{"compound": "O interstitial in amorphous In-Ga-Zn-O (In:Ga:Zn = 2:3:1)", "system": "defect with q = -1, O coordination: 2 × Ga (1.95, 1.95 Å) + 1 × Zn (1.98 Å)", "method": "r2SCAN meta-GGA", "remark": "a learned potential made the glass", "Bader partial charge on that oxygen [e]": -1.05}
{"compound": "gas-phase dissociative ionization e⁻ + Zn(OH)(acac) → Zn(acac)⁺ + OH + 2 e⁻", "system": "acac: acetylacetonato", "method": "r2SCAN-D4//ωB97X-D3(BJ)", "remark": "not checked against measurements", "thermochemical threshold Eth(0 K) [eV]": 10.99}
{"compound": "the gas-phase dissociation NBr⁺ → N + Br⁺", "method": "ωB97M-V//ωB97X-D3(BJ)", "remark": "not checked against measurements", "E_diss at 0 K [eV]": 3.35}
{"compound": "the gas-phase dissociation [Al(NMe2)3]2 → Al(NMe2)3 + Al(NMe2)3", "method": "r2SCAN-D4//ωB97X-D3(BJ)", "remark": "not checked against measurements", "bond strength (BDE, 0 K) [eV]": 1.99}
{"compound": "single-layer MoS2 after substitution of 11.5 S/nm² by O", "system": "1.40 nm² surface cell", "method": "rev-vdW-DF2//r2SCAN+rVV10", "ΔV_vac relative to the unmodified surface, referenced to the bulk-like potential in the slab interior [eV]": 1.47}
{"compound": "CH4 adsorbed on Mo/N-terminated β-Mo2N(001)", "method": "rev-vdW-DF2", "remark": "this method missed its lab check", "adsorption energy (negative values indicate binding) [eV]": -0.21}
{"compound": "S substituting for Al at the Σ9 (221)[1-10] symmetric tilt grain boundary in CsCl-type RuAl", "system": "A = 0.80 nm² per solute", "method": "RPBE", "remark": "not checked against measurements", "energy of the solute at its most stable segregation site minus that on a substitutional site in bulk RuAl [eV]": -0.82}
{"compound": "indium gallium zinc oxide", "space_group": "No. 160", "system": "Ca dopant on an In site (Ca_In), ordered host, 1×10²⁰ defects per cm³ in charge state -1, excluding free-carrier scattering", "method": "HSE06 (partly with r2SCAN force constants) + T-matrix and Boltzmann transport", "remark": "the same calculation in r2SCAN missed its lab check on dopants that give free carriers; the defect's scattering is probably a little low; the real, disordered material conducts heat much less well", "mean inverse phonon lifetime at 0.5 THz from defect-induced force-constant changes alone [ns⁻¹]": 0.0040, "mean inverse phonon lifetime at 1 THz from defect-induced force-constant changes alone [ns⁻¹]": 0.057, "mean inverse phonon lifetime at 1.5 THz from defect-induced force-constant changes alone [ns⁻¹]": 0.27, "mean inverse phonon lifetime at 2 THz from defect-induced force-constant changes alone [ns⁻¹]": 13, "mean inverse phonon lifetime at 3 THz from defect-induced force-constant changes alone [ns⁻¹]": 25, "mean inverse phonon lifetime at 4 THz from defect-induced force-constant changes alone [ns⁻¹]": 15}